First-principles data

Crystal; Case; Theory; Remark; Total electron ionization cross section at 8 eV [Å²]; Total electron ionization cross section at 10 eV [Å²]; Total electron ionization cross section at 12 eV [Å²]; Total electron ionization cross section at 15 eV [Å²]; Total electron ionization cross section at 20 eV [Å²]; Total electron ionization cross section at 30 eV [Å²]
gaseous Ru(dmpd); name: (2,4-dimethylpentadienyl)ruthenium; binary-encounter-Bethe (BEB) theory on G0W0 levels//ωB97X-D3(BJ); not checked against measurements; 0.783; 2.38; 4.26; 7.62; 13.6; 21.6
gaseous As(NMe2)2; name: bis(dimethylamido)arsenic; binary-encounter-Bethe (BEB) theory on G0W0 levels//ωB97X-D3(BJ); not checked against measurements; 0.279; 1.05; 2.13; 4.30; 9.06; 15.8
gaseous TiF(OH); name: fluoro(hydroxo)titanium; binary-encounter-Bethe (BEB) theory on G0W0 levels//ωB97X-D3(BJ); not checked against measurements; 0.0652; 0.313; 0.570; 1.31; 2.77; 4.76
gaseous La(NHMe)3; name: tris(methylamido)lanthanum; binary-encounter-Bethe (BEB) theory on G0W0 levels//ωB97X-D3(BJ); not checked against measurements; 0.0813; 1.28; 3.02; 5.80; 11.0; 18.2
gaseous Mo(CO)5(OH2); name: aquapentacarbonylmolybdenum; binary-encounter-Bethe (BEB) theory on G0W0 levels//ωB97X-D3(BJ); not checked against measurements; 0.139; 1.27; 2.32; 3.82; 8.31; 15.6
gaseous Ti(OEt)2; name: diethoxotitanium; binary-encounter-Bethe (BEB) theory on G0W0 levels//ωB97X-D3(BJ); not checked against measurements; 0.215; 0.579; 1.51; 3.48; 7.70; 13.8
gaseous NbMe; name: methylniobium; binary-encounter-Bethe (BEB) theory on G0W0 levels//ωB97X-D3(BJ); not checked against measurements; 0.619; 1.89; 3.19; 4.98; 7.34; 9.89
gaseous RuCp(allyl); name: (allyl)(cyclopentadienyl)ruthenium; binary-encounter-Bethe (BEB) theory on G0W0 levels//ωB97X-D3(BJ); not checked against measurements; 0.369; 1.80; 3.75; 7.17; 13.1; 21.4
gaseous GaMe2(NH3); name: amminedimethylgallium; binary-encounter-Bethe (BEB) theory on G0W0 levels//ωB97X-D3(BJ); not checked against measurements; 0.495; 1.08; 1.83; 3.46; 6.43; 10.5
gaseous CuCp(PMe3); name: (cyclopentadienyl)(trimethylphosphine)copper; binary-encounter-Bethe (BEB) theory on G0W0 levels//ωB97X-D3(BJ); not checked against measurements; 0.336; 1.24; 2.33; 5.16; 11.2; 20.1
gaseous HfCl2(NMe2); name: dichloro(dimethylamido)hafnium; binary-encounter-Bethe (BEB) theory on G0W0 levels//ωB97X-D3(BJ); not checked against measurements; 0.174; 0.619; 1.27; 3.84; 8.48; 14.6
gaseous Ga(allyl)2; name: bis(allyl)gallium; binary-encounter-Bethe (BEB) theory on G0W0 levels//ωB97X-D3(BJ); not checked against measurements; 0.184; 0.874; 1.93; 4.18; 8.59; 14.7